Simulation summary

## orthorhombic Ag₂Au₂TeSe (Cmm2, orthorhombic)
r²SCAN+D3(BJ) results
remark: doubtful: the cell and its end members may not have kept one structure
alloy formation enthalpy from the P4mm parent compounds Ag₄TeSe and Au₄TeSe: -41.17 meV per atom

## monoclinic Ag₃AuTeSe (Cm, monoclinic)
M06-SX results
remark: doubtful: it includes the strain energy of another functional's geometry
alloy formation enthalpy from the P4mm parent compounds Ag₄TeSe and Au₄TeSe: -15.87 meV per atom